Calculated properties

| crystal | space group | theory | effective mass of electrons [m0] |
|---|---|---|---|
| Li₂HgGeS₂Se₂ | Fmm2 | BEEF-vdW | 0.18 |